First-principles data

| Formula | Symmetry | Theory | Mean plasma frequency [eV] |
|---|---|---|---|
| orthorhombic Bi3 Ca1 O7 | Pnma | r2SCAN, from the Fermi surface | 1.51 |
| monoclinic Na1 S8 Sn4 | C2/m | r2SCAN+rVV10, from the Fermi surface | 2.45 |
| NaO | Pm-3m | r2SCAN, from the Fermi surface | 4.82 |
| Ga3Ge | Fm-3m | r2SCAN, from the Fermi surface | 11.92 |
| monoclinic Ge1 Sc1 Te3 | P2₁/m | r2SCAN+rVV10, from the Fermi surface | 2.28 |
| orthorhombic Ba3 Bi4 K1 O12 | Pmm2 | r2SCAN+rVV10, from the Fermi surface | 3.71 |
| Y5AsS4 | Immm | r2SCAN, from the Fermi surface | 5.60 |
| trigonal Cu2 In3 | P3̄m1 | r2SCAN, from the Fermi surface | 7.59 |
| tetragonal Au2 V3 | I4/mmm | r2SCAN, from the Fermi surface | 3.68 |
| Hf2GeAs3 | P-4m2 | r2SCAN, from the Fermi surface | 4.02 |
| rhombohedral Li1 Sb2 Te4 | R3̄m | r2SCAN, from the Fermi surface | 3.25 |
| orthorhombic S1 Zr2 | Pnnm | r2SCAN, from the Fermi surface | 1.96 |
| tetragonal Hf1 Ni2 | I4/mmm | r2SCAN, from the Fermi surface | 4.68 |
| tetragonal Ni6 V1 W1 | P4/mmm | r2SCAN, from the Fermi surface | 3.99 |
| orthorhombic ordered Zr₀.₂₅Ti₀.₇₅C | Cmmm | r2SCAN, from the Fermi surface | 3.53 |
| monoclinic Hf3 N1 Zr1 | Cm | r2SCAN, from the Fermi surface | 1.44 |
| hexagonal B1 In1 Nb2 | P6₃/mmc | r2SCAN, from the Fermi surface | 3.01 |
| Y2AlGe3 | Pnma | r2SCAN, from the Fermi surface | 2.88 |
| orthorhombic B1 Bi2 O5 | Cmc2₁ | r2SCAN, from the Fermi surface | 2.18 |
| cubic Al1 N4 Ti3 | Pm3̄m | r2SCAN, from the Fermi surface | 6.63 |
| Sc3TiN4 | Cmmm | r2SCAN, from the Fermi surface | 4.77 |
| rhombohedral C2 Nb1 W2 | R3̄m | r2SCAN, from the Fermi surface | 5.89 |
| monoclinic As1 Nb2 Ni1 | P2₁/m | r2SCAN, from the Fermi surface | 3.17 |
| LuGe2 | Cmcm | r2SCAN, from the Fermi surface | 5.72 |
| ZrTe2 | P-3m1 | r2SCAN, from the Fermi surface | 2.33 |
| rhombohedral C4 Hf3 Mo1 | R3̄m | r2SCAN, from the Fermi surface | 2.82 |
| orthorhombic H2 In1 Zr3 | Ama2 | r2SCAN, from the Fermi surface | 3.22 |
| Ta2Ge | I4/mcm | r2SCAN, from the Fermi surface | 3.61 |
| half-Heusler MgPtSb | - | r2SCAN, from the Fermi surface | 6.35 |
| tetragonal Ge3 Ta5 | I4/mcm | r2SCAN, from the Fermi surface | 2.42 |
| tetragonal Cu2 Sn1 Y2 | P4/mbm | r2SCAN, from the Fermi surface | 3.93 |
| orthorhombic Ba3 Ga3 Si1 | Imm2 | r2SCAN, from the Fermi surface | 1.60 |